Computed values

* adsorbed layer of P atoms on Si-terminated tetragonal MoSi2(112), 1.24 nm² cell: RPBE//rev-vdW-DF2 (remark: not checked against measurements) average formation energy per adsorbate at a coverage of 0.8 nm⁻², relative to gas-phase PH3 and H2 -0.80 eV, average formation energy per adsorbate at a coverage of 2.4 nm⁻², relative to gas-phase PH3 and H2 -0.82 eV, average formation energy per adsorbate at a coverage of 4.8 nm⁻², relative to gas-phase PH3 and H2 -0.55 eV
* CN(ads) on Al3Sc(111), mixed Al–Sc termination, 1.16 nm² cell: rev-vdW-DF2 (remark: not checked against measurements; the surface itself rearranges; at best metastable in rev-vdW-DF2; may be far too high, as forms that rebuild the surface were set aside) Ē_f per adsorbate (θ = 10.3 nm⁻², zero of energy: CH4(g), NH3(g), H2(g)) 2.32 eV
* an adlayer of atomic Si on Si-terminated CoSi2(111), 1.12 nm² cell: r²SCAN+rVV10//rev-vdW-DF2 (remark: not checked against measurements) average formation energy per adsorbate at a coverage of 0.9 nm⁻², relative to gas-phase SiH4 and H2 -0.31 eV, average formation energy per adsorbate at a coverage of 16.1 nm⁻², relative to gas-phase SiH4 and H2 -0.32 eV, average formation energy per adsorbate at a coverage of 21.5 nm⁻², relative to gas-phase SiH4 and H2 0.23 eV
* an adlayer of SiCl on Ru/Si-terminated CsCl-type RuSi(110), 0.97 nm² cell: r²SCAN+rVV10//rev-vdW-DF2 (remark: not checked against measurements; at best metastable in rev-vdW-DF2) Ē_f per adsorbate (θ = 8.2 nm⁻², zero of energy: SiH4(g), HCl(g), H2(g)) -1.37 eV
* δ-Ni2Si(100) (axes b < a < c), Ni-terminated, with an atomic Si adlayer, 1.05 nm² cell: r²SCAN+rVV10//rev-vdW-DF2 (remark: not checked against measurements) average formation energy per adsorbate at a coverage of 1.0 nm⁻², relative to gas-phase SiH4 and H2 -0.56 eV, average formation energy per adsorbate at a coverage of 3.8 nm⁻², relative to gas-phase SiH4 and H2 -0.74 eV, average formation energy per adsorbate at a coverage of 7.6 nm⁻², relative to gas-phase SiH4 and H2 -0.70 eV, average formation energy per adsorbate at a coverage of 9.6 nm⁻², relative to gas-phase SiH4 and H2 -0.61 eV, average formation energy per adsorbate at a coverage of 11.5 nm⁻², relative to gas-phase SiH4 and H2 -0.57 eV, average formation energy per adsorbate at a coverage of 13.4 nm⁻², relative to gas-phase SiH4 and H2 -0.51 eV
* an adlayer of atomic N on Si-terminated TiSi(210) (axes b < c < a), 0.97 nm² cell: RPBE//rev-vdW-DF2 (remark: not checked against measurements; the surface itself rearranges) average formation energy per adsorbate with respect to N2 gas, 10.3 adsorbates/nm² -0.51 eV
* OH adlayer on Si-terminated NbSi2(10-12), 1.53 nm² cell: optB88-vdW//rev-vdW-DF2 (remark: not checked against measurements) average formation energy per adsorbate at a coverage of 0.7 nm⁻², relative to gas-phase H2O and H2 -1.30 eV, average formation energy per adsorbate at a coverage of 2.0 nm⁻², relative to gas-phase H2O and H2 -1.29 eV, average formation energy per adsorbate at a coverage of 3.9 nm⁻², relative to gas-phase H2O and H2 -1.20 eV
* F adatom layer on the NiSi (010) facet with mixed nickel/silicon termination (axis convention b < a < c), 1.16 nm² cell: rev-vdW-DF2 (remark: not checked against measurements; at best metastable in rev-vdW-DF2; lies above a mixture of thinner and denser layers in rev-vdW-DF2) average formation energy per adsorbate with respect to F2 gas, 7.8 adsorbates/nm² -4.08 eV, average formation energy per adsorbate with respect to F2 gas, 8.7 adsorbates/nm² -3.96 eV
* SiH adlayer on the Si/Ti-terminated C54-TiSi2(131) surface (a < b < c), 1.11 nm² cell: rev-vdW-DF2 (remark: not checked against measurements) average formation energy per adsorbate at a coverage of 0.9 nm⁻², relative to gas-phase SiH4 and H2 -1.02 eV, average formation energy per adsorbate at a coverage of 2.7 nm⁻², relative to gas-phase SiH4 and H2 -0.94 eV, average formation energy per adsorbate at a coverage of 5.4 nm⁻², relative to gas-phase SiH4 and H2 -0.73 eV, average formation energy per adsorbate at a coverage of 8.1 nm⁻², relative to gas-phase SiH4 and H2 -0.62 eV, average formation energy per adsorbate at a coverage of 13.6 nm⁻², relative to gas-phase SiH4 and H2 -0.34 eV, average formation energy per adsorbate at a coverage of 16.3 nm⁻², relative to gas-phase SiH4 and H2 -0.12 eV
* CN adsorbed on Cu(111), 0.9 nm² cell: rev-vdW-DF2 (remark: at best metastable in rev-vdW-DF2) Ē_f per adsorbate (θ = 11.1 nm⁻², zero of energy: CH4(g), NH3(g), H2(g)) 3.40 eV, Ē_f per adsorbate (θ = 13.3 nm⁻², zero of energy: CH4(g), NH3(g), H2(g)) 3.82 eV
* CHC adlayer on Al-terminated Al3Ti(110), 1.4 nm² cell: rev-vdW-DF2 (remark: not checked against measurements; the surface itself rearranges; may be far too high, as forms that rebuild the surface were set aside) average formation energy per adsorbate at a coverage of 8.6 nm⁻², relative to gas-phase CH4 and H2 3.17 eV, average formation energy per adsorbate at a coverage of 11.4 nm⁻², relative to gas-phase CH4 and H2 3.35 eV
* adlayer of N(CH3)2 on Si-terminated PtSi(011) (axes b < a < c), 1.58 nm² cell: r²SCAN+rVV10//rev-vdW-DF2 (remark: not checked against measurements; the surface itself rearranges; a forced packing, past saturation) Ē_f per adsorbate (θ = 6.3 nm⁻², zero of energy: CH4(g), NH3(g), H2(g)) 1.35 eV, Ē_f per adsorbate (θ = 7.6 nm⁻², zero of energy: CH4(g), NH3(g), H2(g)) 2.19 eV
* CH3O(ads) on CoAl(110), mixed Al–Co termination, 0.91 nm² cell: r²SCAN+rVV10//rev-vdW-DF2 (remark: not checked against measurements; the surface itself rearranges; the energy of spin polarization is rev-vdW-DF2's; the slab's lower magnetic state isn't used) Ē_f per adsorbate (θ = 9.9 nm⁻², zero of energy: CH4(g), H2O(g), H2(g)) 0.37 eV, Ē_f per adsorbate (θ = 11.0 nm⁻², zero of energy: CH4(g), H2O(g), H2(g)) 0.53 eV
* Ru(0001) with an adsorbed Me-amd layer, 1.02 nm² cell, Me-amd: N,N'-dimethylacetamidinate: rev-vdW-DF2 (remark: not checked against measurements) Ē_f per adsorbate (θ = 1.0 nm⁻², zero of energy: CH4(g), NH3(g), H2(g)) 2.53 eV, Ē_f per adsorbate (θ = 2.0 nm⁻², zero of energy: CH4(g), NH3(g), H2(g)) 2.69 eV, Ē_f per adsorbate (θ = 2.9 nm⁻², zero of energy: CH4(g), NH3(g), H2(g)) 2.82 eV, Ē_f per adsorbate (θ = 3.9 nm⁻², zero of energy: CH4(g), NH3(g), H2(g)) 3.04 eV
* adlayer of MoCp on Mo(111), 1.55 nm² cell: RPBE//rev-vdW-DF2 (remark: not checked against measurements) integral formation energy per adsorbate at 4.5 nm⁻², Mo(s)/CH4(g)/H2(g) references 6.35 eV
* CHC adsorbed on Rh(111), 1.01 nm² cell: r²SCAN+rVV10//rev-vdW-DF2 (remark: the slab's lower magnetic state isn't used) average formation energy per adsorbate at a coverage of 1.0 nm⁻², relative to gas-phase CH4 and H2 2.57 eV, average formation energy per adsorbate at a coverage of 2.0 nm⁻², relative to gas-phase CH4 and H2 2.60 eV, average formation energy per adsorbate at a coverage of 3.0 nm⁻², relative to gas-phase CH4 and H2 2.61 eV
* adlayer of RhCp on Si-terminated MnP-type RhSi(011) (axes b < a < c), 1.58 nm² cell: RPBE//rev-vdW-DF2 (remark: not checked against measurements; the surface itself rearranges; a forced packing, past saturation) integral formation energy per adsorbate at 5.1 nm⁻², Rh(s)/CH4(g)/H2(g) references 7.26 eV
* an adlayer of atomic Al on Pt(111), 1.29 nm² cell: RPBE//rev-vdW-DF2 (remark: not checked against measurements) mean formation energy per adsorbate under Al-rich conditions (μ_Al of the bulk solid) at 14.8 nm⁻² -0.91 eV, mean formation energy per adsorbate under Al-rich conditions (μ_Al of the bulk solid) at 15.5 nm⁻² -0.77 eV
* CH3O-covered Al-terminated θ-CuAl2(001), 1.46 nm² cell: r²SCAN+rVV10//rev-vdW-DF2 (remark: not checked against measurements; the surface itself rearranges; at best metastable in rev-vdW-DF2) Ē_f per adsorbate (θ = 8.9 nm⁻², zero of energy: CH4(g), H2O(g), H2(g)) -0.28 eV
* OH(ads) on HfN(100), mixed Hf–N termination, 1.03 nm² cell: rev-vdW-DF2 (remark: not checked against measurements; the surface itself rearranges; lies above a mixture of thinner and denser layers in rev-vdW-DF2; the program warned about an electronic state) average formation energy per adsorbate at a coverage of 10.7 nm⁻², relative to gas-phase H2O and H2 -1.73 eV
* atomic Al adsorbed on Al-terminated NiAl(100), 1.0 nm² cell: RPBE//rev-vdW-DF2 (remark: not checked against measurements) mean formation energy per adsorbate under Al-rich conditions (μ_Al of the bulk solid) at 1.0 nm⁻² -0.49 eV, mean formation energy per adsorbate under Al-rich conditions (μ_Al of the bulk solid) at 4.0 nm⁻² -0.35 eV, mean formation energy per adsorbate under Al-rich conditions (μ_Al of the bulk solid) at 6.0 nm⁻² -0.28 eV, mean formation energy per adsorbate under Al-rich conditions (μ_Al of the bulk solid) at 8.0 nm⁻² -0.23 eV, mean formation energy per adsorbate under Al-rich conditions (μ_Al of the bulk solid) at 12.1 nm⁻² -0.16 eV, mean formation energy per adsorbate under Al-rich conditions (μ_Al of the bulk solid) at 14.1 nm⁻² -0.12 eV
* an adlayer of WCp on W(110), 1.14 nm² cell: r²SCAN+rVV10//rev-vdW-DF2 (remark: not checked against measurements; lies above a mixture of thinner and denser layers in rev-vdW-DF2) integral formation energy per adsorbate at 1.8 nm⁻², W(s)/CH4(g)/H2(g) references 5.00 eV, integral formation energy per adsorbate at 2.6 nm⁻², W(s)/CH4(g)/H2(g) references 4.87 eV, integral formation energy per adsorbate at 4.4 nm⁻², W(s)/CH4(g)/H2(g) references 5.57 eV
* CH3C adlayer on Al-terminated RuAl(100), 1.07 nm² cell: r²SCAN+rVV10//rev-vdW-DF2 (remark: not checked against measurements) average formation energy per adsorbate at a coverage of 0.9 nm⁻², relative to gas-phase CH4 and H2 3.10 eV, average formation energy per adsorbate at a coverage of 2.8 nm⁻², relative to gas-phase CH4 and H2 2.97 eV, average formation energy per adsorbate at a coverage of 3.7 nm⁻², relative to gas-phase CH4 and H2 2.94 eV, average formation energy per adsorbate at a coverage of 4.7 nm⁻², relative to gas-phase CH4 and H2 2.95 eV, average formation energy per adsorbate at a coverage of 5.6 nm⁻², relative to gas-phase CH4 and H2 2.95 eV, average formation energy per adsorbate at a coverage of 6.5 nm⁻², relative to gas-phase CH4 and H2 2.99 eV
* adsorbed layer of N atoms on Si-terminated NiSi2(111), 1.15 nm² cell: rev-vdW-DF2 (remark: not checked against measurements; the surface itself rearranges; may be far too high, as forms that rebuild the surface were set aside) average formation energy per adsorbate with respect to N2 gas, 9.5 adsorbates/nm² -0.23 eV